Relaxed structures from a DFT study of interstitial H in amorphous In-Si-Zn oxide (In:Si:Zn = 3:1:2)

They can include metastable forms and reference structures, such as a clean host or a free molecule. Learned potentials proposed many of the starting structures, and made any amorphous part.

A periodic cell (HIn30O85Si10Zn20, charge -1), relaxed in HSE06:
146
Lattice="12.2445 0 0 0 12.2445 0 0 0 12.2445" pbc="T T T"
Zn 4.977 11.061 0.084
Zn 6.491 1.219 0.226
O 11.439 1.063 0.321
Zn 0.936 5.227 0.271
O 6.346 7.034 0.482
O 3.62 7.331 0.52
Zn 9.366 12.118 0.626
O 8.786 5.441 0.652
In 8.399 3.455 0.758
Si 2.132 7.917 0.829
In 7.118 9.097 0.814
O 0.928 11.367 0.765
O 4.091 4.353 0.99
O 0.153 3.588 1.091
O 7.955 10.962 1.221
In 2.716 0.217 1.323
O 4.836 0.718 1.364
O 10.604 7.564 1.434
O 6.659 2.632 1.488
O 1.178 6.754 1.479
O 5.324 10.045 1.681
In 4.991 6.14 1.781
O 2.201 9.089 1.952
In 8.891 6.691 2.255
In 4.647 2.78 2.399
O 10.394 11.844 2.463
O 2.61 1.901 2.666
Zn 0.959 2.816 2.723
O 7.972 8.592 2.764
O 8.834 3.348 2.88
In 11.907 7.319 3.007
Zn 0.913 10.121 3.083
In 8.916 10.473 3.084
O 3.384 11.528 3.132
In 5.621 11.834 3.067
Zn 7.62 1.816 3.153
In 3.906 9.365 3.211
O 5.44 4.622 3.252
O 11.494 1.894 3.42
O 4.825 7.435 3.465
O 0.673 12.013 3.49
Si 11.354 0.282 3.598
O 7.767 12.211 3.641
O 11.533 9.259 3.733
O 5.684 1.613 3.8
O 0.355 4.318 3.764
O 10.335 5.987 3.783
O 7.655 6.155 3.831
In 10.563 3.757 3.952
Zn 7.186 4.321 4.052
O 2.84 4.976 4.118
Zn 6.577 8.11 4.225
O 5.544 10.091 4.42
In 2.307 0.5 4.63
Zn 4.462 5.779 4.633
O 0.88 6.767 4.602
O 2.304 9.566 4.613
Si 1.382 5.19 4.66
O 10.784 12.016 5.025
O 8.917 10.147 5.284
In 9.034 6.595 5.399
Zn 8.596 12.143 5.447
O 7.675 3.147 5.491
Zn 6.136 1.89 5.661
In 10.994 9.946 5.743
O 3.999 0.351 5.849
O 1.772 2.064 6.001
O 10.594 3.563 5.977
O 7.316 7.661 5.986
Si 1.94 9.868 6.136
O 4.812 3.212 6.188
O 6.716 0.132 6.303
O 1.087 4.918 6.26
O 10.472 7.848 6.303
In 5.109 10.96 6.272
O 1.579 11.431 6.395
O 4.874 5.888 6.5
O 0.572 9.116 6.548
In 0.244 7.048 6.621
Zn 7.964 9.32 6.779
In 0.1 2.984 6.917
O 3.27 9.497 7.046
O 9.226 0.695 7.101
In 3.514 1.845 7.223
In 8.798 3.558 7.197
Si 4.842 4.448 7.233
O 8.641 5.715 7.262
O 6.083 9.492 7.308
Zn 6.689 6.516 7.602
O 11.085 10.975 7.832
O 11.839 1.147 7.855
Si 10.48 0.259 8
Zn 2.044 5.245 8.055
O 1.798 7.096 8.129
O 3.534 4.062 8.176
O 6.153 4.532 8.179
H 5.935 9.743 8.22
In 7.301 0.33 8.291
O 11.565 6.288 8.308
In 9.788 7.277 8.404
In 0.993 11.881 8.408
O 8.808 9.079 8.518
O 5.137 1.509 8.621
O 10.188 3.368 8.707
Si 3.389 9.622 8.715
O 7.769 2.298 8.751
O 0.805 3.834 8.791
O 2.461 1.077 8.934
O 4.421 10.865 8.907
O 1.871 10.05 9.177
O 9.935 0.257 9.546
O 3.765 8.323 9.542
O 6.707 7.099 9.583
In 6.031 3.113 9.694
In 11.267 4.784 9.735
In 0.847 7.689 9.819
Zn 10.684 10.493 9.932
Zn 4.12 0.356 9.966
In 2.197 2.878 10.001
O 11.231 8.629 10.023
Zn 7.7 8.76 10.026
Zn 6.403 10.988 9.958
In 9.316 2.199 10.214
O 9.553 6.132 10.196
O 0.301 11.669 10.493
O 4.229 2.962 10.911
O 7.532 3.841 11.012
O 4.969 5.447 10.955
In 4.987 7.544 10.951
O 5.828 0.163 11.099
O 12.188 6.163 11.102
O 10.995 3.216 11.223
O 2.375 4.715 11.231
In 7.649 5.963 11.152
O 6.052 9.487 11.163
Zn 1.843 10.44 11.225
O 1.283 2.021 11.591
Si 3.93 4.426 11.616
In 10.495 7.472 11.642
O 3.261 11.643 11.647
O 8.532 8.225 11.694
O 1.549 8.542 11.675
O 10.632 10.934 11.942
Si 11.973 11.84 12.025
O 8.625 1.532 12.114
Si 12.108 2.498 12.162

A periodic cell (HIn30O85Si10Zn20, charge -1), relaxed in r2SCAN:
146
Lattice="12.2445 0 0 0 12.2445 0 0 0 12.2445" pbc="T T T"
Zn 6.593 0.83 0.014
Zn 4.794 10.768 0.222
O 11.473 0.932 0.308
Zn 0.893 5.159 0.31
O 3.599 7.234 0.53
O 6.399 6.915 0.563
Zn 9.4 12.034 0.576
O 0.944 11.223 0.736
In 8.27 3.383 0.775
O 8.871 5.353 0.766
Si 2.124 7.864 0.835
In 7.082 9.047 0.848
O 4.076 4.376 0.992
In 2.73 0.292 1.149
O 4.997 0.315 1.104
O 0.136 3.502 1.095
O 7.92 10.951 1.156
O 6.553 2.397 1.335
O 1.128 6.721 1.471
O 10.54 7.61 1.458
In 4.958 6.168 1.856
O 5.329 9.881 1.909
O 2.199 9.036 1.953
In 8.825 6.7 2.312
In 4.645 2.844 2.354
O 10.37 11.847 2.423
O 2.664 1.94 2.497
Zn 0.979 2.785 2.749
O 7.941 8.613 2.822
Zn 0.82 10.196 2.824
O 8.693 3.32 2.918
Zn 7.521 1.73 3.032
In 11.873 7.33 3.017
O 3.364 11.561 3.038
In 8.918 10.465 3.086
In 5.592 11.76 3.071
O 5.48 4.619 3.254
In 3.839 9.336 3.326
O 11.437 1.932 3.365
O 0.638 12.06 3.414
Si 11.315 0.319 3.561
O 4.791 7.42 3.579
O 7.716 12.166 3.612
O 5.588 1.588 3.702
O 0.333 4.313 3.727
O 11.499 9.311 3.669
O 10.267 6.004 3.822
In 10.503 3.78 3.943
Zn 7.232 4.392 4.042
O 2.844 4.96 4.036
O 7.566 6.285 3.975
Zn 6.509 8.228 4.379
O 2.188 9.651 4.547
In 2.291 0.371 4.62
Si 1.389 5.164 4.619
O 0.887 6.751 4.578
O 5.491 10.079 4.631
Zn 4.445 5.746 4.676
O 10.761 12.066 4.997
O 8.9 10.181 5.311
Zn 6.081 2.126 5.505
In 8.941 6.744 5.48
Zn 8.516 12.188 5.457
O 7.633 3.332 5.556
In 10.995 9.976 5.711
O 3.959 0.311 5.861
O 1.708 2.014 5.921
O 10.564 3.575 5.978
O 4.685 3.303 6.087
Si 1.909 9.823 6.105
O 6.69 0.474 6.16
O 1.126 4.867 6.223
O 7.211 7.901 6.245
O 10.466 7.875 6.328
In 5.263 11.09 6.443
O 1.555 11.383 6.418
O 4.824 5.937 6.54
O 0.546 9.069 6.527
In 0.242 6.997 6.599
In 0.06 2.943 6.898
O 3.241 9.332 6.951
Zn 8.033 9.518 6.987
O 9.181 0.752 7.1
In 3.453 1.865 7.158
In 8.781 3.631 7.241
Si 4.809 4.467 7.218
O 8.617 5.803 7.329
Zn 6.686 6.502 7.7
O 6.846 10.811 7.823
O 11.046 10.962 7.764
O 11.79 1.132 7.913
Si 10.419 0.236 7.982
O 6.164 4.495 8.108
Zn 2.037 5.176 8.056
O 1.817 7.029 8.094
In 7.098 0.595 8.232
O 3.551 4.027 8.207
O 11.577 6.17 8.254
In 0.947 11.821 8.406
In 9.87 7.267 8.46
O 5.117 1.58 8.554
Si 3.334 9.491 8.605
O 10.189 3.368 8.72
O 9.026 9.152 8.675
O 4.303 10.817 8.701
O 0.836 3.747 8.778
O 2.469 1.01 8.896
O 7.763 2.393 8.867
H 6.365 9.034 9.078
O 1.826 9.909 9.12
O 9.823 0.147 9.518
O 3.787 8.253 9.489
O 6.733 6.888 9.685
Zn 6.029 10.483 9.75
In 5.981 3.236 9.761
In 11.336 4.736 9.763
In 0.924 7.661 9.81
Zn 10.407 10.315 9.798
Zn 4.217 0.318 9.884
In 2.153 2.731 10.043
Zn 7.667 8.64 9.978
O 11.297 8.567 10.013
In 9.386 2.135 10.223
O 9.633 6.098 10.258
O 6.255 0.044 10.467
O 0.386 11.662 10.476
O 4.86 5.334 10.86
O 4.206 2.848 10.972
In 4.971 7.429 10.958
O 11.228 3.025 11.096
O 7.513 3.864 11.08
O 12.239 6.138 11.116
Zn 1.893 10.389 11.14
O 2.294 4.567 11.262
In 7.757 5.949 11.272
O 5.691 9.388 11.469
O 3.325 11.62 11.488
Si 3.865 4.341 11.627
In 10.547 7.488 11.668
O 8.501 8.213 11.663
O 1.594 8.513 11.667
O 1.452 1.847 11.786
O 10.633 10.82 11.85
Si 11.985 11.708 11.969
O 8.658 1.468 12.095
Si 12.204 2.353 12.203

A periodic cell (HIn30O85Si10Zn20, charge -1), relaxed in HSE06:
146
Lattice="12.2445 0 0 0 12.2445 0 0 0 12.2445" pbc="T T T"
Zn 6.603 0.827 0.015
Zn 4.824 10.765 0.234
O 11.451 0.969 0.277
Zn 0.904 5.185 0.294
O 6.394 6.934 0.561
O 3.608 7.264 0.553
Zn 9.421 12.023 0.565
O 0.973 11.302 0.701
In 8.271 3.373 0.758
O 8.807 5.347 0.78
Si 2.137 7.888 0.858
In 7.096 9.042 0.856
O 4.104 4.401 0.98
O 5.026 0.297 1.129
O 0.134 3.525 1.071
In 2.765 0.252 1.194
O 7.948 10.933 1.154
O 6.553 2.41 1.331
O 10.557 7.544 1.446
O 1.137 6.746 1.476
In 4.97 6.183 1.849
O 5.347 9.89 1.936
O 2.218 9.061 1.974
In 4.656 2.86 2.333
In 8.84 6.691 2.315
O 2.687 1.977 2.376
O 10.378 11.821 2.434
Zn 0.986 2.776 2.701
O 7.966 8.609 2.814
O 8.711 3.307 2.904
Zn 0.852 10.144 2.94
Zn 7.513 1.732 3.015
In 11.863 7.297 3.022
In 8.894 10.48 3.083
O 3.372 11.579 3.085
In 5.586 11.774 3.093
O 5.479 4.631 3.245
In 3.866 9.337 3.342
O 11.456 1.9 3.352
O 0.656 12.033 3.431
Si 11.33 0.291 3.562
O 4.801 7.425 3.576
O 7.702 12.169 3.61
O 5.584 1.609 3.695
O 0.339 4.28 3.729
O 11.516 9.26 3.693
O 10.264 5.974 3.824
In 10.517 3.747 3.932
Zn 7.246 4.398 4.014
O 7.586 6.29 3.969
O 2.829 4.966 4.051
Zn 6.525 8.222 4.378
Si 1.374 5.144 4.628
O 0.85 6.719 4.596
O 2.218 9.638 4.577
O 5.493 10.088 4.645
In 2.267 0.315 4.69
Zn 4.434 5.75 4.669
O 10.783 12.037 4.996
O 8.893 10.184 5.301
Zn 6.09 2.155 5.496
In 8.94 6.728 5.482
Zn 8.502 12.177 5.464
O 7.636 3.358 5.554
In 10.977 9.959 5.71
O 3.951 0.287 5.892
O 1.712 1.979 5.943
O 10.574 3.52 5.955
O 4.674 3.296 6.112
Si 1.907 9.789 6.133
O 6.682 0.496 6.161
O 1.115 4.84 6.225
O 7.219 7.889 6.244
O 10.443 7.874 6.32
In 5.286 11.102 6.443
O 1.559 11.348 6.445
O 4.796 5.929 6.54
O 0.531 9.049 6.51
In 0.208 6.989 6.606
In 0.064 2.93 6.899
O 3.225 9.291 6.979
Zn 8.036 9.504 6.998
O 9.183 0.737 7.097
In 3.467 1.856 7.161
In 8.812 3.62 7.217
Si 4.778 4.471 7.23
O 8.604 5.781 7.314
Zn 6.682 6.487 7.705
O 6.855 10.827 7.808
O 11.038 10.954 7.768
O 11.796 1.114 7.887
Si 10.422 0.229 7.976
O 6.122 4.508 8.127
Zn 1.995 5.178 8.05
O 1.739 7.024 8.13
In 7.091 0.604 8.223
O 3.516 4.033 8.207
O 11.491 6.088 8.17
In 0.967 11.85 8.412
In 9.853 7.24 8.454
O 5.123 1.589 8.556
Si 3.331 9.493 8.62
O 10.185 3.346 8.71
O 9.042 9.121 8.674
O 4.306 10.809 8.695
O 0.808 3.741 8.781
O 2.484 1.032 8.892
O 7.76 2.394 8.85
H 6.377 9.041 9.084
O 1.832 9.932 9.133
O 9.835 0.164 9.511
O 3.764 8.258 9.517
In 11.31 4.736 9.746
O 6.743 6.894 9.694
Zn 6.029 10.492 9.749
In 5.992 3.232 9.751
Zn 10.458 10.308 9.783
Zn 4.221 0.321 9.886
In 0.95 7.687 9.864
In 2.184 2.782 10.01
O 11.309 8.543 10.017
Zn 7.689 8.634 9.987
In 9.364 2.128 10.21
O 9.622 6.099 10.26
O 0.384 11.676 10.449
O 6.253 0.054 10.46
O 4.867 5.379 10.865
O 4.217 2.893 10.953
In 4.985 7.455 10.961
O 7.499 3.867 11.075
O 12.235 6.139 11.087
O 11.086 3.105 11.154
Zn 1.895 10.428 11.154
O 2.316 4.607 11.257
In 7.744 5.947 11.275
O 5.717 9.39 11.483
O 3.35 11.63 11.515
Si 3.88 4.378 11.62
O 1.351 1.914 11.652
In 10.541 7.476 11.658
O 8.511 8.206 11.68
O 1.607 8.541 11.695
O 10.67 10.845 11.835
Si 12.003 11.761 11.946
O 8.639 1.461 12.087
Si 12.148 2.406 12.16

A periodic cell (HIn30O85Si10Zn20, charge -1), relaxed in r2SCAN:
146
Lattice="12.2445 0 0 0 12.2445 0 0 0 12.2445" pbc="T T T"
Zn 0.979 5.242 0.208
O 11.498 1.111 0.333
O 3.585 7.355 0.503
O 6.348 6.946 0.573
O 8.786 5.432 0.662
Zn 9.512 0.094 0.844
In 8.173 3.47 0.787
Si 2.08 7.934 0.791
O 1.037 11.403 0.754
O 5.055 0.288 1.049
O 6.22 2.861 0.99
O 0.193 3.623 1.032
O 3.869 4.464 1.017
In 7.034 8.965 0.96
O 8 10.928 1.059
In 2.865 0.219 1.198
O 1.111 6.782 1.424
O 10.537 7.587 1.522
In 4.899 6.157 1.829
O 5.317 9.9 1.795
O 2.179 9.125 1.895
In 8.816 6.637 2.318
In 4.637 2.91 2.379
O 2.716 1.927 2.472
O 10.395 11.935 2.53
Zn 1.045 2.837 2.644
O 8.743 3.261 2.831
Zn 0.808 10.194 2.834
O 7.973 8.607 2.87
In 5.723 11.723 2.994
In 11.814 7.34 3.102
In 9.142 10.344 3.142
O 3.475 11.559 3.06
O 5.458 4.639 3.279
In 3.844 9.356 3.276
O 11.56 1.937 3.383
O 0.713 12.048 3.438
Zn 7.812 1.72 3.549
O 4.771 7.428 3.533
Si 11.413 0.341 3.645
O 5.761 1.558 3.561
O 11.389 9.413 3.568
O 0.385 4.34 3.662
O 10.272 5.888 3.747
O 7.811 12.037 3.66
In 10.57 3.767 3.845
O 7.577 6.187 3.948
O 2.872 4.913 4.098
Zn 7.171 4.33 4.156
Zn 6.515 8.172 4.373
O 0.96 6.792 4.534
O 2.159 9.643 4.504
In 2.367 0.382 4.607
Si 1.398 5.189 4.592
O 5.493 10.029 4.593
Zn 4.449 5.783 4.678
O 10.879 12.042 5.065
O 7.615 2.845 5.29
O 8.932 10.121 5.385
Zn 5.888 1.732 5.521
In 8.97 6.591 5.516
Zn 8.469 12.025 5.588
In 11.01 9.972 5.739
O 4.109 0.339 5.781
O 10.6 7.8 5.81
O 1.752 2.004 5.902
O 10.564 3.433 5.869
Si 1.91 9.818 6.071
O 4.787 3.163 6.203
O 1.031 4.907 6.188
O 7.173 7.76 6.174
O 6.682 0.196 6.377
O 1.661 11.389 6.421
O 4.752 5.838 6.544
O 0.536 9.107 6.532
In 5.215 10.88 6.491
In 0.168 7.006 6.564
In 0.069 2.919 6.842
O 3.223 9.245 6.895
O 8.329 5.339 6.993
Zn 8.17 9.215 7.001
O 9.212 0.775 7.078
In 8.755 3.253 7.054
In 3.442 1.757 7.186
Si 4.751 4.394 7.261
Zn 6.737 6.374 7.672
O 11.806 1.135 7.889
O 6.826 10.356 7.94
O 10.992 10.977 7.857
Si 10.411 0.282 8.029
Zn 1.988 5.226 8.005
O 1.744 7.062 8.089
O 3.412 3.949 8.156
O 5.995 4.515 8.283
O 11.373 6.515 8.287
In 0.906 11.809 8.396
In 6.984 0.264 8.473
Si 3.317 9.515 8.547
O 4.215 10.879 8.495
O 10.1 3.364 8.633
In 9.676 7.744 8.64
O 5.06 1.414 8.659
O 0.715 3.854 8.71
O 7.675 2.194 8.768
O 2.384 1.034 8.887
O 1.804 9.912 9.094
O 3.875 8.335 9.436
Zn 6.902 9.189 9.508
O 9.846 0.318 9.576
In 11.158 4.845 9.585
O 6.664 7.215 9.574
In 0.728 7.722 9.734
Zn 4.08 0.154 9.803
In 6.013 3.09 9.764
In 2.175 2.892 9.906
O 11.134 8.673 10.137
Zn 10.434 10.548 10.137
In 9.253 2.292 10.235
O 9.514 6.212 10.194
O 8.554 10.001 10.213
O 0.319 11.646 10.509
O 6.435 0.144 10.63
O 7.648 3.874 10.916
O 4.209 2.939 10.951
O 5.013 5.412 11.002
O 12.18 6.128 11.033
In 4.917 7.515 10.988
O 11.029 3.232 11.13
O 2.381 4.748 11.113
In 7.633 6.031 11.142
Zn 1.849 10.405 11.128
H 8.611 8.899 11.194
O 5.928 9.418 11.317
Zn 7.754 11.221 11.394
O 3.352 11.576 11.441
O 1.312 2.029 11.531
Si 3.9 4.426 11.626
O 1.527 8.545 11.613
In 10.549 7.325 11.75
O 8.551 8.138 11.891
Si 12.039 11.878 12.046
Si 12.137 2.545 12.094
O 10.683 11.006 12.115
Zn 6.345 1.271 12.218
O 8.579 1.536 12.183
Zn 4.968 10.818 12.23

A periodic cell (HIn30O85Si10Zn20, charge -1), relaxed in HSE06:
146
Lattice="12.2445 0 0 0 12.2445 0 0 0 12.2445" pbc="T T T"
Zn 6.373 1.246 0.001
Zn 0.983 5.26 0.204
O 11.498 1.131 0.326
O 3.595 7.373 0.506
O 6.338 6.968 0.562
O 8.72 5.426 0.679
O 1.062 11.447 0.71
In 8.175 3.462 0.783
Si 2.095 7.95 0.797
Zn 9.555 0.111 0.851
O 6.242 2.836 1.016
O 0.196 3.632 1.009
O 3.903 4.485 0.997
In 7.041 8.968 0.962
O 5.062 0.276 1.068
O 8.035 10.919 1.066
In 2.882 0.208 1.218
O 1.127 6.801 1.427
O 10.552 7.512 1.507
In 4.91 6.17 1.817
O 5.342 9.913 1.82
O 2.204 9.142 1.898
In 8.829 6.625 2.324
O 2.734 1.959 2.379
In 4.641 2.922 2.361
Zn 1.043 2.825 2.618
O 10.391 11.918 2.559
O 8.77 3.247 2.816
O 7.987 8.605 2.858
Zn 0.835 10.157 2.896
In 5.699 11.742 3.015
In 11.809 7.315 3.097
In 9.077 10.379 3.133
O 3.476 11.57 3.085
O 5.444 4.651 3.269
In 3.866 9.36 3.281
O 11.572 1.912 3.388
O 0.741 12.038 3.417
Zn 7.786 1.741 3.537
O 4.776 7.434 3.522
Si 11.439 0.317 3.649
O 5.737 1.571 3.569
O 11.419 9.367 3.567
O 0.378 4.317 3.663
O 7.778 12.052 3.671
In 10.573 3.743 3.849
O 10.271 5.868 3.753
O 7.591 6.191 3.943
O 2.846 4.913 4.112
Zn 7.152 4.345 4.162
Zn 6.524 8.166 4.37
O 0.925 6.771 4.545
O 2.191 9.632 4.524
Si 1.373 5.176 4.598
O 5.489 10.035 4.615
In 2.351 0.328 4.66
Zn 4.42 5.794 4.664
O 10.954 12.005 5.074
O 7.614 2.851 5.28
O 8.936 10.137 5.367
Zn 5.893 1.742 5.525
In 8.969 6.579 5.518
Zn 8.435 12.02 5.611
In 11.007 9.948 5.702
O 4.1 0.325 5.806
O 10.58 7.796 5.816
O 1.754 1.973 5.915
O 10.577 3.409 5.865
Si 1.912 9.79 6.087
O 4.782 3.153 6.228
O 1.006 4.897 6.188
O 7.189 7.755 6.169
O 6.669 0.208 6.412
O 1.665 11.36 6.436
O 4.739 5.829 6.529
O 0.524 9.093 6.511
In 5.224 10.886 6.504
In 0.139 7.002 6.571
In 0.077 2.905 6.837
O 3.211 9.218 6.917
O 9.244 0.801 7.038
In 8.77 3.235 7.038
O 8.309 5.305 6.952
Zn 8.175 9.216 6.995
In 3.448 1.756 7.19
Si 4.734 4.4 7.261
Zn 6.749 6.364 7.673
O 11.808 1.138 7.887
O 6.835 10.366 7.947
O 10.989 10.988 7.871
Si 10.409 0.293 8.018
Zn 1.958 5.226 7.994
O 3.393 3.96 8.147
O 1.697 7.061 8.106
O 5.966 4.529 8.288
O 11.334 6.484 8.267
In 0.901 11.821 8.391
In 6.947 0.265 8.505
O 4.221 10.872 8.485
O 10.069 3.374 8.641
Si 3.312 9.518 8.556
O 5.051 1.412 8.685
O 0.697 3.848 8.704
In 9.681 7.738 8.652
O 7.66 2.187 8.755
O 2.379 1.049 8.876
O 1.81 9.937 9.098
O 3.859 8.349 9.46
Zn 6.93 9.191 9.52
O 9.822 0.34 9.551
In 11.142 4.843 9.579
O 6.675 7.216 9.584
In 6.011 3.099 9.748
Zn 4.04 0.152 9.797
In 0.739 7.717 9.765
In 2.177 2.917 9.891
O 11.151 8.656 10.14
Zn 10.46 10.55 10.11
In 9.227 2.296 10.224
O 9.509 6.213 10.211
O 8.587 9.982 10.222
O 0.316 11.661 10.483
O 6.473 0.13 10.647
O 4.215 2.97 10.93
O 7.624 3.871 10.916
O 5.006 5.443 10.989
O 12.174 6.129 11.022
In 4.927 7.532 10.99
O 10.973 3.259 11.145
O 2.385 4.759 11.112
In 7.627 6.029 11.147
Zn 1.848 10.424 11.137
H 8.627 8.891 11.213
O 5.946 9.419 11.329
Zn 7.81 11.216 11.395
O 1.251 2.056 11.457
O 3.371 11.575 11.452
Si 3.906 4.45 11.61
O 1.538 8.554 11.621
In 10.547 7.324 11.74
O 8.563 8.141 11.909
Si 12.055 11.913 12.02
Si 12.108 2.572 12.069
O 10.705 11.037 12.093
O 8.589 1.54 12.183
Zn 4.991 10.824 12.234

A periodic cell (In30O85Si10Zn20), relaxed in r2SCAN:
145
Lattice="12.2445 0 0 0 12.2445 0 0 0 12.2445" pbc="T T T"
Zn 6.794 0.746 0.209
Zn 0.862 5.25 0.211
O 11.61 1.028 0.376
O 8.806 5.393 0.549
O 3.662 7.286 0.573
O 6.629 6.946 0.729
O 0.899 11.191 0.659
In 8.238 3.463 0.781
Si 2.143 7.874 0.802
In 7.037 9.08 0.852
O 5.013 0.285 0.984
Zn 9.652 0.309 1.003
O 0.182 3.579 1.005
O 4.112 4.41 0.988
In 2.746 0.22 1.126
O 7.989 11.112 1.148
O 6.595 2.372 1.403
O 1.097 6.772 1.426
O 10.345 7.655 1.36
O 5.319 9.913 1.809
In 5.02 6.174 1.861
O 2.189 9.088 1.876
In 8.644 6.66 2.165
In 4.66 2.818 2.324
O 2.689 1.942 2.384
O 10.373 11.962 2.639
Zn 1.031 2.848 2.664
O 7.904 8.667 2.834
Zn 0.767 10.188 2.763
O 8.736 3.349 2.89
In 11.733 7.338 2.889
O 3.411 11.559 2.999
In 5.596 11.748 3.022
In 8.937 10.477 3.091
Zn 7.542 1.804 3.211
O 5.416 4.584 3.284
In 3.809 9.351 3.265
O 0.746 12.091 3.295
O 11.56 1.972 3.458
O 11.374 9.345 3.526
O 0.334 4.386 3.614
O 4.767 7.441 3.559
Si 11.471 0.364 3.678
O 5.559 1.534 3.72
O 10.176 6.002 3.676
O 7.692 12.171 3.676
In 10.536 3.818 3.885
O 7.465 6.203 3.861
Zn 7.146 4.322 4.114
O 2.796 5.083 4.071
Zn 6.462 8.285 4.321
O 0.724 6.821 4.523
O 2.105 9.696 4.456
In 2.346 0.325 4.603
Si 1.31 5.271 4.559
O 5.432 10.075 4.63
Zn 4.431 5.777 4.677
O 11.101 12.021 5.115
In 8.861 6.67 5.329
O 8.892 10.264 5.318
O 7.551 2.989 5.399
Zn 8.375 12.19 5.542
Zn 5.984 1.733 5.616
In 10.965 9.951 5.611
O 4.059 0.282 5.826
O 1.739 1.982 5.888
O 10.564 3.617 5.935
Si 1.833 9.802 6.024
O 7.166 7.859 6.137
O 1.008 4.923 6.157
O 10.329 7.83 6.225
O 4.77 3.084 6.295
O 0.453 9.074 6.442
O 1.604 11.368 6.416
O 6.682 0.178 6.535
O 4.857 5.78 6.545
In 0.066 6.999 6.581
In 5.171 10.89 6.574
O 9.346 0.992 6.83
In 0.083 2.934 6.806
O 3.127 9.196 6.839
Zn 7.981 9.473 6.877
In 8.739 3.291 7.084
O 8.408 5.605 7.108
In 3.419 1.713 7.187
Si 4.789 4.347 7.311
Zn 6.54 6.484 7.595
O 10.991 11.02 7.647
Si 10.39 0.328 7.847
O 11.779 1.186 7.938
Zn 1.978 5.218 7.945
O 1.663 7.044 8.05
O 6.686 10.301 8.11
O 3.427 3.99 8.196
O 6.054 4.438 8.304
O 11.389 6.36 8.345
In 9.453 7.04 8.31
In 0.89 11.829 8.377
Si 3.197 9.46 8.485
O 4.064 10.841 8.48
O 8.922 9.017 8.573
In 7.004 0.106 8.681
O 9.962 3.461 8.731
O 0.737 3.835 8.713
O 7.677 2.092 8.77
O 2.35 1.071 8.876
O 5.082 1.217 8.87
O 1.706 9.877 9.062
O 9.656 0.135 9.319
O 3.755 8.223 9.291
Zn 10.416 10.087 9.273
O 6.632 7.165 9.527
In 11.215 4.752 9.718
Zn 7.186 9.088 9.725
Zn 3.872 0.062 9.817
In 6.004 2.951 9.753
In 0.735 7.612 9.78
In 2.195 2.926 9.941
In 9.28 2.134 10.187
O 9.363 6.202 10.234
O 11.364 8.807 10.258
O 0.272 11.676 10.44
O 7.13 11.978 10.784
O 4.207 3.03 10.903
In 4.791 7.574 10.879
O 11.192 3.021 11.018
O 7.477 3.759 11.005
O 5.04 5.521 11.039
In 7.445 5.867 11.087
O 12.04 6.148 11.089
Zn 1.734 10.311 11.108
O 2.385 4.815 11.194
O 5.783 9.353 11.296
Zn 8.617 10.877 11.444
O 8.477 8.889 11.461
O 3.255 11.495 11.453
O 1.473 1.969 11.614
Si 3.929 4.486 11.62
In 10.287 7.598 11.566
O 1.702 8.413 11.566
Si 11.938 11.778 11.947
O 10.483 11.094 12.038
Si 0.003 2.445 12.101
O 8.81 1.621 12.184
Zn 4.924 10.803 12.226
